DFT results

* homogeneous gas-phase protolytic reaction between SiH2Cl2 and PH3 producing PH2SiHCl2 and H2: ωB97X-D3(BJ) r(Si–P) for the bond formed in the first product 2.22 angstrom, Mayer's bond order for the new silicon-phosphorus bond in the first-listed product 1.09, q_Hirshfeld(Si) in product 1 0.29 e, newly formed H–H bond length in the second product 0.76 angstrom, second-product Mayer bond order for the new H-H bond 1.00
* the second transition state in the aqueous cleavage of the Si-P bond of SiF3-PH2 (a cluster model of phosphorus-doped silicon) by F⁻, 3 further explicit waters, etchant at 1 mol/L, associative path; at this point: Si-O forms: B3LYP-D4/C-PCM Si–P(leaving group) distance 2.295 angstrom, magnitude of the imaginary frequency ν‡ 74 cm^-1, length of the forming Si–O bond 2.787 angstrom, ∠(incoming group···central atom–leaving group) 78 degrees